DFT results

MgTa2O6 [P42/mnm], (100) surface | PET-MAD, on structures that it relaxed and DFT didn't (remark: on (100), O next to Ta, H to O and Ta) | barrier to splitting adsorbed H2O by a learned potential, which relaxed the structures: 0.23 eV | transition-state energy for splitting H2O by a learned potential, which relaxed the structures: -1.20 eV
trigonal ordered BeTe0.25Se0.75 [P3m1, #156] | r2SCAN+rVV10 | bulk modulus: 74 GPa
K2S3O6 [Pnma] | HSE06 | theoretical least direct gap: 5.07 eV
tetragonal AuBa3O4 [I4/mmm, #139] | r2SCAN+rVV10 | theoretical least direct gap: 2.52 eV
orthorhombic BaP10 [Cmc2_1, #36] | r2SCAN | bulk modulus: 30 GPa
tetragonal F13Li2Mg10N3 [I4/mmm, #139] | r2SCAN+rVV10 | density: 3.12 g/cm³ | energy above competing phases: 74 meV/atom | cohesive energy: 4.63 eV/atom
orthorhombic AcBiO2Te [Cmcm, #63] | G0W0 with spin-orbit coupling | theoretical band gap: 1.84 eV
TiGe2O6 [P42/mnm], neutral O vacancy | r2SCAN (remark: unsure) | change of the net moment by a vacancy: 0.00 μB
cubic B14BeF4Mg6O26 [F23, #196] | r2SCAN | energy of formation: -2.80 eV/atom
orthorhombic Ga5HfP7Zn [C222, #21] | r2SCAN | energy of formation: -0.51 eV/atom
Ta3NbNi2 [Cmmm] | r2SCAN | shear modulus: 91 GPa | Young's modulus: 239 GPa
Pb2Rh2O7 [Fd-3m] | r2SCAN | net moment: 0.00 μB/atom
trigonal Bi2MgO6 [P-31m, #162] | r2SCAN+rVV10 | energy of formation: -1.35 eV/atom
orthorhombic CLa2N2O2 [Cmce, #64] | r2SCAN | electronic permittivity by r2SCAN: 4.33
tetragonal HgRbRh2Sn5 [I4/mcm, #140] | r2SCAN | density: 7.70 g/cm³ | cohesive energy: 3.42 eV/atom | states at Fermi level: 0.299 per eV per atom
GaAlTe2 [Cm] | an optimally tuned hybrid (PBE-based, with a spin-orbit correction) | theoretical excess of the least direct gap over the band gap, by the optimally tuned hybrid: 0.07 eV
NbCoSi [Pnma], (101) surface | RPBE | adsorption energy of whole N2 in RPBE: -0.66 eV
monoclinic CaGa3NdO7 [P2_1, #4] | HSE06 | volume: 13.7 Å³/atom
trigonal La2NNaS2 [P-3m1, #164] | HSE06 | theoretical least direct gap: 2.29 eV
monoclinic CaLa2O6Zr [P2_1, #4], (112) facet | r2SCAN | surface energy: 1.05 J/m2
rhombohedral SiTe [R3m, #160] | rev-vdW-DF2 | density: 5.14 g/cm³ | energy above competing phases: 190 meV/atom
NaAlZr2N4 [Cmcm] | r2SCAN+rVV10 | volume: 12.8 Å³/atom
monoclinic Mo3Ta2Te10 [C2/m, #12] | r2SCAN+D4 | net moment: 0.00 μB/atom
tetragonal Ba3O9RaSr [P4/nmm, #129] | r2SCAN | density: 6.04 g/cm³ | energy above competing phases: 20 meV/atom